Calculations on the Σ9 (771)/(-5-57)[1-10] asymmetric tilt grain boundary in diamond-cubic Ge with HSE06 hybrid DFT (remark: not checked against measurements; a lower structure may exist; may not be converged) yield a W_sep (work of separation) of 1.94 J/m2.
With r2SCAN meta-GGA, we obtain for the lithium–lithium complex (Liᵢ–Li_Ga) in hexagonal GaN (charge -1, Cs symmetry, local vibrational mode: the highest of 9 found about its light atoms) (remark: further local modes may be missing) a harmonic frequency ω of 810 cm^-1, a harmonic wavenumber (⁶Li in place of ⁷Li at both of the defect's Li) of 862 cm-1 and a harmonic frequency ω with nitrogen-15 substituted for one nitrogen-14 atom at a distance of 1.85 Å from the defect's lithium of 806 cm^-1.
With transition-state theory on r2SCAN+rVV10, we obtain for tetraisopropoxohafnium adsorbed on a full inhibitor layer of acetylacetone (enol) (bound by Hacac + NH2* → C5H7O2* + NH3; 3.4 per nm²), less one molecule per cell, on amorphous Si₃N₄ surface with 4.3 NH₂ nm⁻² and 4.3 NH nm⁻² (A = 1.16 nm² per cell) (remark: not checked against measurements; crowded by its periodic images; one patch of a glass that a learned potential made; the slab has a lower form; with estimated vibrations) an Arrhenius activation energy for molecular desorption (250 °C) of 1.33 eV, a log10 of the prefactor of molecular desorption in s⁻¹ at 250 °C of 23.2, a log10[k_des,mol (s⁻¹)] at 150 °C of 7.3, a log10[k_des,mol (s⁻¹)] at 250 °C of 10.3 and a log10[k_des,mol (s⁻¹)] at 350 °C of 12.4.
Calculations on an As dangling bond (backed by one As, one Ga and one In) near the interface of Al2O3 on As-terminated In0.5Ga0.5As(001) (1.4 Å into the In0.5Ga0.5As from interface 2, the lower As-terminated (001) face of In0.5Ga0.5As against Al2O3, total charge 0, reaction: As• + H2 → As-H + H) with LC-ωPBE (remark: one path at one site in one model; the dangling bond's spin starts on another atom; the released atom ends up bonded, not free; not checked against measurements) yield an EIS relative to neutral DB + H₂(g) of -0.22 eV and a reaction energy for infinitely separated reactants and products of 1.37 eV.
With r2SCAN+rVV10, we obtain for the ligand transfer F* + AlCl(CH3)2 → Cl* + AlF(CH3)2, which hands Cl to a top Al atom (originally bonded to 3 O and 3 F; already with 2 Cl in place of as many F) on fluorinated α-Al₂O₃(0001), θ(F) = 15.3 nm⁻² (surface area of 1.37 nm² per cell) (remark: this method missed its lab check on barriers; a lower path may exist; a surface atom is also pulled from its site) an intrinsic barrier from the adsorbed state of 1.53 eV, a relative energy of the transition state, with the separated reactants as zero of 1.12 eV and a barrier for the reverse step, starting from an intermediate of 1.32 eV.
With r2SCAN meta-GGA, we obtain for Ti at the [1-10]-tilt Σ3 (112) coherent twin boundary in body-centered cubic Mo (solute coverage of 1.37 nm⁻²) (remark: this method missed its lab check; the solute's site lies off the boundary plane) a solute segregation energy from its most stable site in bulk Mo to the most favourable segregation site (negative for exothermic segregation) of 0.13 eV.
With B2GP-PLYP-D3(BJ)//ωB97X-D3(BJ), we obtain for the gas-phase ion-pair formation e⁻ + Ta(NtBu)F → Ta(NtBu)⁺ + F⁻ + e⁻ (remark: not checked against measurements; a ground state's spin is unsure) a thermodynamic threshold energy at 0 K of 9.49 eV.
With RPBE//rev-vdW-DF2, we obtain for the Langmuir–Hinshelwood step HI* + O* → OH* + I* on Al-terminated Al₃Ti(110) an activation energy relative to the separately adsorbed reactants of 0.02 eV.
Calculations on one He atom in amorphous HfSiO₄ network (transition state, bottleneck of one cell, ring atoms: 2 Hf, 4 Si and 6 O, center to nearest atom of unperturbed glass: 1.93 Å, shortest contact: 2.18 Å for He–O) with r2SCAN+rVV10 (remark: a learned potential made the glass) yield a He Bader charge of -0.02 e, a displacement of the most displaced atom of the amorphous host of 0.26 Å and a distortion energy of the glass matrix of 0.13 eV.
With LAK ΔSCF on r2SCAN geometries, we obtain for a Ga atom (with a share of the trapped electrons; neighbours O at 1.92, 1.92 and 1.97 Å; nearest metal Zn at 2.57 Å; 1.65 Å from the defect) at an O vacancy (charge 0; the missing O was bonded to 1 Ga and 3 Zn; nearest metals Zn at 1.5 Å, Ga at 1.7 Å, Zn at 2.0 Å, Zn at 3.1 Å and Zn at 3.2 Å) in amorphous Ga-Zn mixed oxide with a molar Ga-to-Zn ratio of 1:2 (remark: not checked against measurements; a learned potential made the glass) a core-electron binding energy shift ΔCEBE of Ga 2p from the Ga mean in the defect-free film of -0.49 eV.
Calculations on a Ga atom (bonded to 4 O; 3.51 Å from the defect) at interstitial H (charge -1; as a hydroxyl; nearest metals Ga at 2.5 Å, Ga at 2.6 Å, Zn at 2.6 Å, In at 2.7 Å and Ga at 2.8 Å) in a-InGaZnO₄ cooled at a rate of 270 × 10¹² K/s with r2SCAN meta-GGA (remark: such values missed their lab check; a learned potential made the glass; it may ionize in a larger cell; metals trap two of the electrons, and in HSE06 such forms are almost never as stable as charge +1; includes a lasting rearrangement of the glass; the sign means little, as η is near 1) yield a C_Q(⁷¹Ga) of 18.3 MHz and a ηQ of 0.99.
With r2SCAN with spin–orbit coupling, we obtain for LiGa (Fd-3m) (r2SCAN structure) a Fermi velocity averaged over the Fermi surface of 6.70 ×10⁵ m/s.